* cubic Ca6Mg2O [#225], Cl_O center, 1 out of 4: MS0 density of states N(E) averaged over approximately E_F ± 0.4 eV 0.621 states/eV per atom
* tetragonal CoCu3Ru3Ti5 [#99]: DFT (r2SCAN) density of states N(E) averaged over approximately E_F ± 0.4 eV 0.831 states/eV per atom, spin polarization near the Fermi level -10.97 %, highest spin moment of any atom 1.462 Bohr magnetons
* Au5Sn [R32]: vdW-DF2 density of states N(E) averaged over approximately E_F ± 0.4 eV 0.352 states/eV per atom
* tetragonal ClHgIn [#139], Cd_In center, 1 out of 10: r²SCAN+SOC density of states N(E) averaged over approximately E_F ± 0.4 eV 0.124 states/eV per atom
* L11 CuPt [#166], Pb_Cu center, 1 out of 16: DFT (r2SCAN) density of states N(E) averaged over approximately E_F ± 0.4 eV 0.474 states/eV per atom
* tetragonal Mg2Pd [#141], neutral v_Mg center (6-fold site), 48-atom host supercell: optB88-vdW density of states N(E) averaged over approximately E_F ± 0.4 eV 0.377 states/eV per atom
* orthorhombic Al5CoCu2NiRu [#38]: HSE12s density of states N(E) averaged over approximately E_F ± 0.4 eV 0.223 states/eV per atom, spin polarization near the Fermi level -0.40 %, highest spin moment of any atom 1.739 Bohr magnetons, enthalpy of mixing ΔH_mix from the Amm2 end members RuNi2Cu2Al5 and RuCo2Cu2Al5 3.149 meV atom⁻¹
* VWCr2 [P4/mmm]: DFT-PBEsol density of states N(E) averaged over approximately E_F ± 0.4 eV 0.608 states/eV per atom
* HfZrGe2 [Pmc21], Ga substituting for Ge (next to 2 Ge, 4 Hf and 3 Zr), 1 in 16: DFT (r2SCAN) density of states N(E) averaged over approximately E_F ± 0.4 eV 0.301 states/eV per atom
* rhombohedral Ir3S8 [#148]: DFT-PBEsol density of states N(E) averaged over approximately E_F ± 0.4 eV 0.271 states/eV per atom
* trigonal MoTa5 [#164], Mn_Mo center, 1 out of 6: hybrid DFT (HSE06) density of states N(E) averaged over approximately E_F ± 0.4 eV 0.842 states/eV per atom
* trigonal Ag5PdSn2 [#156], Li_Ag center (site 3 of 5), 20% Li substitution: DFT-PBEsol density of states N(E) averaged over approximately E_F ± 0.4 eV 0.328 states/eV per atom
* tetragonal Co3Ir2 [#139], Pd_Ir center, 1 out of 10: DFT (LDA) density of states N(E) averaged over approximately E_F ± 0.4 eV 1.311 states/eV per atom, spin polarization near the Fermi level -22.26 %, total spin moment per cell 21.73 Bohr magnetons, highest spin moment of any atom 1.612 Bohr magnetons
* rhombohedral PdTe [#160]: BEEF-vdW density of states N(E) averaged over approximately E_F ± 0.4 eV 0.471 states/eV per atom
* YSc2Al [P4/mmm], neutral Al vacancy, 32-atom cell: DFT-PBEsol density of states N(E) averaged over approximately E_F ± 0.4 eV 1.338 states/eV per atom
* W5MoAl2 [P-4m2]: r²SCAN+SOC density of states N(E) averaged over approximately E_F ± 0.4 eV 0.389 states/eV per atom
* Ru2Pt5AgAl7 [Cm], neutral Ru vacancy (site 1 of 2), 45-atom cell: DFT-PBEsol density of states N(E) averaged over approximately E_F ± 0.4 eV 0.559 states/eV per atom
* tetragonal CN2Ti3 [#129]: HISS density of states N(E) averaged over approximately E_F ± 0.4 eV 0.248 states/eV per atom
* tetragonal InN2Zr [#129]: vdW-DF2 density of states N(E) averaged over approximately E_F ± 0.4 eV 0.197 states/eV per atom
* monoclinic S3Se4TeTi2Zr2 [#6]: rev-vdW-DF2 density of states N(E) averaged over approximately E_F ± 0.4 eV 0.292 states/eV per atom, enthalpy of mixing ΔH_mix from the P2/m end members ZrTiSe2S2 and ZrTiTe2Se2 1.282 meV atom⁻¹
* orthorhombic CMoS [#36], Cl_S center, 1 out of 12: BLYP density of states N(E) averaged over approximately E_F ± 0.4 eV 0.239 states/eV per atom
* tetragonal AgPt6Sn [#123]: r²SCAN+SOC density of states N(E) averaged over approximately E_F ± 0.4 eV 0.798 states/eV per atom
* monoclinic In8N5P3 [#6], Pb_In center (site 5 of 8), 1 out of 16: r²SCAN+SOC density of states N(E) averaged over approximately E_F ± 0.4 eV 0.110 states/eV per atom
* Ba2IrAgN [P4/mmm], neutral Ir vacancy, 30-atom cell: DFT-PBEsol density of states N(E) averaged over approximately E_F ± 0.4 eV 0.467 states/eV per atom